Crystal	Symmetry	System	Functional	Average displacement of first-nearest-neighbor atoms away from the defect site [Å]	Displacement d_max of the most displaced host atom [Å]
trigonal Mg3Cd3S2Se4	P3m1	neutral Se(S) center (next to 4 Mg), 36 atoms/cell	HSE	0.094	0.096
rhombohedral LaRuPd2Al4	R-3m	neutral V(La) center, 32 atoms/cell	r²SCAN	-0.109	0.118
trigonal HgZn5Te6	P3m1	neutral V(Te) center (site 4 of 6), 36 atoms/cell	r²SCAN	-0.470	0.775
tetragonal Nb14WZn	P4/mmm	neutral V(Nb) center (site 1 of 5), 32 atoms/cell	r²SCAN	-0.077	0.077
rhombohedral NiCr2TiO6	R3	neutral V(O) center (site 1 of 2), 40 atoms/cell	r²SCAN	-0.008	0.109
BaMg6Ag4	P-6m2	neutral Ag-on-Mg antisite (12-fold site), 33-atom cell	r²SCAN	-0.024	0.095
hexagonal Sr2PdGa3	P-6m2	neutral Ga(Pd) center, 24 atoms/cell	r²SCAN	0.020	0.047
MgFe2	P63/mmc	neutral Mg vacancy, 36-atom cell	r²SCAN	-0.001	0.061
trigonal Mo2Se3Te	P3m1	neutral V(Se) center (site 1 of 3), 24 atoms/cell	r²SCAN+rVV10	-0.033	0.039
cubic WRuGe2	Fm-3m	neutral W(Ge) center, 32 atoms/cell	r²SCAN	0.043	0.061
rhombohedral W3Mo3RuIr	R3	neutral Ru(Ir) center, 32 atoms/cell	r²SCAN	-0.008	0.014
rhombohedral Hg2Zn6S5Se3	R3m	neutral V(S) center (site 2 of 5), 48 atoms/cell	HSE	-0.070	1.348
orthorhombic K2PdO2	Cmc2_1	neutral V(Pd) center, 30 atoms/cell	r²SCAN	0.301	0.346
MgCu2In	P63/mmc	neutral Mg-on-Cu antisite, 32-atom cell	r²SCAN	0.089	0.231
Ca3SiO5	P63mc	neutral Si vacancy, 36-atom cell	HSE	0.421	0.526
cubic HfZr3N	Pm-3m	neutral V(Hf) center, 40 atoms/cell	r²SCAN	0.034	0.040
hexagonal BaAu3Ga2	P6/mmm	neutral Ga(Ba) center, 36 atoms/cell	r²SCAN	0.025	0.440
rhombohedral Mg5Ta3N8	R-3m	neutral V(N) center (next to 3 Mg and 3 Ta), 32 atoms/cell	r²SCAN	0.027	0.041
tetragonal HfIrRhSn	I-4m2	neutral V(Hf) center, 32 atoms/cell	r²SCAN	-0.020	0.223
trigonal La3AgAl3Ge2	P31m	neutral Ge(Al) center, 27 atoms/cell	r²SCAN	0.187	0.308
cubic PuRh3	Pm-3m	neutral Pu(Rh) center, 32 atoms/cell	GGA-PBEsol	0.054	0.114
tetragonal Au7CuAl2	I4/mmm	neutral Cu(Au) center (11-fold site), 30 atoms/cell	r²SCAN	-0.065	0.166
tetragonal Y2CoNiB2N2	P-4m2	neutral B(N) center, 32 atoms/cell	r²SCAN	0.169	0.169
Mg2Zn3Se4Te	R3m	neutral Mg vacancy (next to 1 Se and 3 Te), 40-atom cell	r²SCAN	-0.231	0.269
monoclinic InGa4AlAs6	Pm	neutral V(In) center, 48 atoms/cell	r²SCAN	-0.323	0.449
tetragonal Ti2WCo	P4/mmm	neutral V(Co) center, 32 atoms/cell	r²SCAN	-0.035	0.053
monoclinic Ru3Pt4NiAl4	Cm	neutral V(Al) center (next to 4 Pt and 3 Ru), 36 atoms/cell	r²SCAN	-0.085	0.139
tetragonal ZrPd14In	P4/mmm	neutral V(Pd) center (site 2 of 5), 32 atoms/cell	r²SCAN	-0.020	0.041
RhPt2Bi4	C2/m	neutral Bi-on-Rh antisite, 28-atom cell	r²SCAN	0.201	0.258
CuZnCr4S8	I-4m2	neutral S vacancy (next to 3 Cr and 1 Cu), 28-atom cell	r²SCAN	0.251	0.553
trigonal Ca3Ag2Zn2P4	P-3m1	neutral V(Zn) center, 33 atoms/cell	r²SCAN	0.133	0.268
tetragonal MgLa2Y	P4mm	neutral La(Mg) center, 32 atoms/cell	r²SCAN	0.043	0.227